## Zn-Zr co-doped h-BN-like AlN (8.33% Zn, 8.33% Zr of cation sites), constrained to be planar, -2% biaxial strain relative to the wurtzite phase's (0001) plane, one Al40Zn4Zr4N48 SQS cell
HSE06 on r2SCAN+rVV10 geometries results
remark: not checked against measurements
energy relative to the wurtzite film: 497.2 meV per formula unit

## gaseous AlHI2, name: hydridodiiodoaluminium
binary-encounter-Bethe (BEB) theory on G0W0 levels//ωB97X-D3(BJ) results
remark: not checked against measurements
electron-impact ionization rate coefficient (Maxwellian electrons, kT = 2 eV): 6.8e-16 m³/s
electron-impact ionization rate coefficient (Maxwellian electrons, kT = 3 eV): 5.2e-15 m³/s
electron-impact ionization rate coefficient (Maxwellian electrons, kT = 5 eV): 3e-14 m³/s
electron-impact ionization rate coefficient (Maxwellian electrons, kT = 10 eV): 1.3e-13 m³/s

## fourth intermediate in the aqueous cleavage of the Si-N bond of Si(NH2)2-NH in the ring Si(NH2)2NH(SiH2NH) (a cluster model of silicon nitride) by water (helped by H3PO4), 3 further explicit waters, etchant at 1 mol/L, associative path; at this point: adduct
B3LYP-D4/C-PCM results
Si-N distance (bond to the leaving group): 1.724 Å
Si-O distance (new bond): 1.628 Å
angle between the new bond and the bond to the leaving group: 130 degrees

## alpha-quartz SiO2 (P3221), Ge on Si's site next to a vacancy of O, net spin 0 μB at charge 0 and 1 μB at charge -1
HSE06 + one-dimensional multiphonon theory results
remark: the same atoms are lower as another defect; from an extrapolated curve; such values missed their lab check badly, and real capture can be far faster
direct multiphonon capture cross-section at 300 K (electron capture at charge 0): 7.5e-18 cm²
direct multiphonon capture cross-section at 150 K (electron capture at charge 0): 2.3e-19 cm²
direct multiphonon capture cross-section at 450 K (electron capture at charge 0): 3.1e-17 cm²
direct multiphonon capture coefficient at 300 K (electron capture at charge 0): 1.3e-10 cm³/s
activation energy of the capture cross-section near 300 K (electron capture at charge 0): 0.11 eV

## reaction Ru(CH2CHCHCH2)(PhEt)* + O* → Ru(CH2CHCHCH)(PhEt)* + OH* on Ru(10-15) precovered with 5.9 O per nm², 1.69 nm² cell, PhEt: ethylbenzene
RPBE//rev-vdW-DF2 results
remark: the layer rearranges into a higher form than its reference, and a lower one may exist; the search may have missed a lower arrangement of the layer; the clean surface's cell may differ in width
energy of the transition state less that on the clean surface, both relative to the gas: 1.54 eV

## 4H-SiC (P63mc), complex of a vanadium dopant on a Si site and a B dopant on a Si site, 4H polytype, charge -1, spin 1/2, on the hexagonal site of Si and the quasi-cubic site of Si, about C1 symmetry, nucleus: V with 4 C at 1.95 to 2.02 Å, part of the defect and with the most spin
PBEsol on HSE06 geometries results
net spin on the atom (in its Voronoi cell): 0.902 electrons

## ZrO2:(Ca,W) in the polar Pca2₁ phase, on 3.12% and 3.12% of cation sites respectively, fully relaxed Zr30CaWO64 supercell, one special quasi-random structure
LDA results
remark: not checked against measurements
mean optical permittivity: 5.54

## the reaction O2* → 2 O* on Rh(111) precovered with 3.0 PF3 per nm², 1.01 nm² cell
rev-vdW-DF2 results
O-O distance in the transition state (breaking bond): 1.65 Å
magnitude of the transition state's imaginary frequency (rigid slab): 406 cm-1
net Bader charge on the adsorbate in the transition state: -0.88 e
zero-point correction to the forward barrier: -0.03 eV

## w-AlN, Ti–O defect pair (Ti(Al)–O(N)), charge -1, spin 3/2, about C1 symmetry, nucleus: O with 3 Al at 1.80 to 1.91 Å and 1 Ti at 2.16 Å, part of the defect, 2.16 Å from the atom with the most spin
DD-PBE0 on HSE06 geometries results
isotropic ¹⁷O hyperfine coupling a: -21.2 MHz
axial ¹⁷O hyperfine coupling b (A∥ = a + 2b): 2.11 MHz
quadrupole coupling eQVzz/h of ¹⁷O: 1.67 MHz
net spin on the atom (in its Voronoi cell): 0.129 electrons

## clean W(110), band of the umbrella of CH3 bonded to C (one mode per cell) at the reacting site after the step EtSH → SEt* + H* (EtSH dissociates at a bond to H), simulation cell of 1.1 nm²
GGA-PBEsol results
remark: such values missed their lab check in r2SCAN+rVV10; the product may have lower forms
harmonic wavenumber: 1331 cm-1

## Cu (Fm-3m), ordered alloy with Hf on 1 of 16 Cu sites, neutral Cu15Hf cell of symmetry Im-3m
r²SCAN results
remark: good to about 1 Å³
volume change per Hf atom (from the pure host): 10.5 Å³

## SiH2I(ads) on (Ni,Si)-terminated NiSi(111) with preadsorbed Ni (7.8 nm⁻²), A = 1.16 nm²
optB88-vdW//rev-vdW-DF2 results
remark: the same calculation in rev-vdW-DF2 missed its lab check on clean surfaces; a bond is so stretched that an adsorbate may be little more than its pieces
formation energy (against SiH4(g), HI(g) and H2(g)): -3.17 eV
change in adsorption energy from the clean surface (positive if weaker): -1.29 eV